Calculated properties

Calculations on the manganese vanadium nitride Mn$_{4}$VN$_{5}$ (I$\bar{4}$, #82) with r2SCAN yield a magnetic moment per atom of 0.00 Bohr magnetons per atom.
With r2SCAN+rVV10, we obtain for the cesium gallium tantalum selenide Cs$_{2}$GaTaSe$_{5}$ (C2, #5) a magnetic moment per atom of 0.00 Bohr magnetons per atom.
With r2SCAN, we obtain for intermetallic TiZnGa$_{2}$ (Pmma, #51) a magnetic moment per atom of 0.00 Bohr magnetons per atom.
Calculations on the nickel beryllium hydride Ni$_{8}$Be$_{8}$H (P4/mmm, #123) with r2SCAN yield a magnetic moment per atom of 0.00 Bohr magnetons per atom.
With r2SCAN, we obtain for the potassium erbium molybdenum oxide K$_{5}$ErMo$_{4}$O$_{16}$ (C2/c, #15) (remark: 4f moments left out) a magnetic moment per atom of 0.00 Bohr magnetons per atom.
With r2SCAN, we obtain for BaNiO3 (barium nickel trioxide) (R-3m, No. 166) a magnetic moment per atom of 0.00 Bohr magnetons per atom.
Calculations on Ag3NSeO3 (R3c) with HSE06 yield a magnetic moment per atom of 0.00 Bohr magnetons per atom.
With r2SCAN, we obtain for the iron gallium aluminum boride Fe$_{2}$GaAlB$_{2}$ (Pmm2, #25) (remark: the magnetic order is undecided) a magnetic moment per atom of 0.44 Bohr magnetons per atom.
With r2SCAN, we obtain for Ta$_{6}$Ni$_{9}$Pt$_{2}$CuCd$_{2}$ (P4mm, #99) a magnetic moment per atom of 0.00 Bohr magnetons per atom.
With r2SCAN, we obtain for the hafnium germanide HfGe$_{2}$ (P$\bar{4}$m2, #115) a magnetic moment per atom of 0.00 Bohr magnetons per atom.
With r2SCAN+U, we obtain for the lithium nickel oxide Li$_{2}$Ni$_{31}$O$_{32}$ (Cmmm, #65) a magnetic moment per atom of 0.03 Bohr magnetons per atom.
With r2SCAN, we obtain for intermetallic La$_{6}$Rh$_{5}$ (P$\bar{3}$1m, #162) a magnetic moment per atom of 0.00 Bohr magnetons per atom.
Calculations on high-temperature BaGeO$_{3}$ with r2SCAN yield a magnetic moment per atom of 0.00 Bohr magnetons per atom.
Calculations on SnGe15Si8 (P-42m) with r2SCAN yield a magnetic moment per atom of 0.00 Bohr magnetons per atom.
In the lab, TlCrS2 (phase not stated) shows a saturation moment per atom of 0.497 μB (powder, 3 K). With r2SCAN+rVV10, we obtain for the thallium chromium sulfide TlCrS$_{2}$ (R$\bar{3}$m, #166) (remark: the magnetic order is undecided) a magnetic moment per atom of 0.75 Bohr magnetons per atom.
Calculations on the cesium magnesium bismuth telluride CsMg$_{2}$BiTe (Pnma, #62) with HSE06+D3 yield a magnetic moment per atom of 0.00 Bohr magnetons per atom.
With r2SCAN+rVV10, we obtain for Cu$_{3}$Mg$_{2}$SbO$_{6}$ (C2/m, #12) a magnetic moment per atom of 0.00 Bohr magnetons per atom.
Calculations on the barium gold oxide BaAu$_{2}$O$_{4}$ (Cmmm, #65) with HSE06 yield a magnetic moment per atom of 0.00 Bohr magnetons per atom.
With r2SCAN, we obtain for Mo4CoIr3 (Pmm2) a magnetic moment per atom of 0.00 Bohr magnetons per atom.
With r2SCAN, we obtain for BaSr$_{3}$Ti$_{2}$Ge$_{2}$O$_{12}$ (P4/mmm, #123) a magnetic moment per atom of 0.00 Bohr magnetons per atom.
Calculations on TlNbO3 (Fd-3m) with r2SCAN yield a magnetic moment per atom of 0.00 Bohr magnetons per atom.
With HSE06, we obtain for the cesium rubidium vanadium fluoride CsRb$_{3}$V$_{4}$F$_{12}$ (P6$_{3}$/mmc, #194) a magnetic moment per atom of 0.00 Bohr magnetons per atom.
Calculations on HgMo2Se4 (P-3m1) with r2SCAN yield a magnetic moment per atom of 0.00 Bohr magnetons per atom.
Calculations on Tl2SiSe3 (P-1) with r2SCAN+rVV10 yield a magnetic moment per atom of 0.00 Bohr magnetons per atom.
With r2SCAN+rVV10, we obtain for the cesium vanadium telluride Cs$_{3}$VTe$_{4}$ (Pnma, #62) a magnetic moment per atom of 0.00 Bohr magnetons per atom.
Calculations on La$_{4}$O$_{4}$SeS$_{2}$ (Amm2, #38) with r2SCAN yield a magnetic moment per atom of 0.00 Bohr magnetons per atom.
Calculations on intermetallic ZrAl$_{2}$ (I4$_{1}$/amd, #141) with r2SCAN yield a magnetic moment per atom of 0.00 Bohr magnetons per atom.
Calculations on the yttrium iron molybdenum oxide Y$_{17}$FeMo$_{6}$O$_{36}$ (P1, #1) with r2SCAN+U (remark: the magnetic order is undecided) yield a magnetic moment per atom of 0.02 Bohr magnetons per atom.
Calculations on OsSbSe (P21/c) with r2SCAN+rVV10 yield a magnetic moment per atom of 0.00 Bohr magnetons per atom.
Calculations on the nickel rhodium silicide Ni$_{2}$RhSi$_{6}$ (Immm, #71) with PBEsol yield a magnetic moment per atom of 0.00 Bohr magnetons per atom.
Calculations on ordered Hf$_{0.5}$Ti$_{0.5}$Au (P4mm, #99) with r2SCAN (remark: the magnetic order is undecided) yield a magnetic moment per atom of 0.00 Bohr magnetons per atom.
Calculations on Ti$_{5}$Hg$_{3}$B$_{4}$CN (P3m1, #156) with PBEsol yield a magnetic moment per atom of 0.00 Bohr magnetons per atom.